Simulation summary

r2SCAN run on IrCo3Ag4Te8 [R-3m], biaxial ε_∥ = -1%, (0001) plane finished: calculated band gap = 0.00 eV
MACE-MPA-0 (machine-learned potential) run on MnMoVGe [F-43m] (remark: not the ground state) finished: volume = 13.5 Å³ per atom
HSE06 run on CuTlSe [P6_3/mmc], using the KCuSe cell parameters finished: calculated smallest direct gap = 0.853 eV, median energy of the optical transitions = 3.855 eV
HSE06+D3 run on Au2CaGeS2Se2 [C2] finished: lattice constant a = 10.79 Å, lattice constant b = 7.084 Å, lattice constant c = 6.443 Å, density = 6.027 g/cm³, mean distance to the nearest neighbour = 2.374 Å, β of the conventional cell = 125.4 °